First-principles data

crystal, symmetry, functional, remark, result
double perovskite Sr2ScReO6, -, HSE06, -, calculated smallest valence-to-conduction band separation at the same k-point 1.34 eV
triclinic Ag2Se2O7, P-1, HSE06, -, calculated smallest valence-to-conduction band separation at the same k-point 2.68 eV; calculated band gap including spin-orbit coupling 2.55 eV
monticellite (CaMgSiO4), -, GW (G0W0 from r²SCAN), -, calculated smallest valence-to-conduction band separation at the same k-point 8.02 eV; renormalisation factor Z at the valence-band maximum 0.80; quasiparticle residue at the bottom of the conduction band 0.87
triclinic FeH10C8O12, P-1, HSE06, -, calculated smallest valence-to-conduction band separation at the same k-point 2.86 eV
monoclinic KInAs, C2/m, HSE06, -, calculated smallest valence-to-conduction band separation at the same k-point 1.19 eV; calculated band gap including spin-orbit coupling 0.90 eV
monoclinic Tl3Ca2USe6, C2/m, HSE06, -, calculated smallest valence-to-conduction band separation at the same k-point 1.80 eV
monoclinic C10H11MnO3, P2_1/m, HSE06, -, calculated smallest valence-to-conduction band separation at the same k-point 5.00 eV; calculated band gap including spin-orbit coupling 5.00 eV
trigonal CaFeTeO6, P312, HSE06, -, calculated smallest valence-to-conduction band separation at the same k-point 1.77 eV; calculated band gap including spin-orbit coupling 1.62 eV
cubic HgCr2O4, Fd-3m, HSE06, -, calculated smallest valence-to-conduction band separation at the same k-point 3.09 eV; calculated band gap including spin-orbit coupling 2.43 eV
rhombohedral PdN2O2, R-3m, HSE06, -, calculated smallest valence-to-conduction band separation at the same k-point 3.50 eV; calculated band gap including spin-orbit coupling 3.01 eV
monoclinic Ag2MnP2S6, C2/c, HSE06, -, calculated smallest valence-to-conduction band separation at the same k-point 3.28 eV
triclinic C2H8ClN5O, P-1, HSE06, -, calculated smallest valence-to-conduction band separation at the same k-point 5.85 eV; calculated band gap including spin-orbit coupling 5.76 eV
tetragonal CeOS, P4/nmm, HSE06, -, calculated smallest valence-to-conduction band separation at the same k-point 0.95 eV; calculated band gap including spin-orbit coupling 0.85 eV
C4H8Cl2N8Zn, P-1, HSE06, -, calculated smallest valence-to-conduction band separation at the same k-point 5.96 eV; calculated band gap including spin-orbit coupling 5.84 eV
Mg3ZnSe4, P-43m, HSE06, -, calculated smallest valence-to-conduction band separation at the same k-point 3.25 eV; calculated band gap including spin-orbit coupling 3.12 eV; calculated minimum direct band gap with spin-orbit coupling 3.12 eV
CaBiMnO5, P21/c, r²SCAN+U, -, calculated smallest valence-to-conduction band separation at the same k-point 1.61 eV; calculated band gap including spin-orbit coupling 1.53 eV
monoclinic InPuSn2Br8, P2/m, HSE06, -, calculated smallest valence-to-conduction band separation at the same k-point 2.07 eV
Sr2CuF8, P-1, HSE06, -, calculated smallest valence-to-conduction band separation at the same k-point 2.99 eV
rhombohedral NaPaCl6, R-3, HSE06, -, calculated smallest valence-to-conduction band separation at the same k-point 4.33 eV; calculated band gap including spin-orbit coupling 4.13 eV; calculated minimum direct band gap with spin-orbit coupling 4.15 eV
monoclinic KMn2Cl6, C2/m, HSE06, -, calculated smallest valence-to-conduction band separation at the same k-point 0.70 eV
YWN3, R3c, HSE06, -, calculated smallest valence-to-conduction band separation at the same k-point 2.60 eV; calculated band gap including spin-orbit coupling 2.34 eV; calculated minimum direct band gap with spin-orbit coupling 2.42 eV
monoclinic Hg2As3Br, C2/c, HSE06, -, calculated smallest valence-to-conduction band separation at the same k-point 1.82 eV; calculated band gap including spin-orbit coupling 1.45 eV; calculated minimum direct band gap with spin-orbit coupling 1.79 eV
trigonal TbErCF2, P3m1, r2SCAN, 4f levels left out, calculated smallest valence-to-conduction band separation at the same k-point 1.55 eV
triclinic C10H10Br2Cl4CoN2, P-1, HSE06, -, calculated smallest valence-to-conduction band separation at the same k-point 3.39 eV